Calculated properties

BST 50/50 (space group Fm-3m) by DFT-PBEsol (remark: doubtful: the cell and its end members may not have kept one structure) => mixing enthalpy with respect to I4/mcm SrTiO3 and I4/mcm BaTiO3 8.127 meV atom⁻¹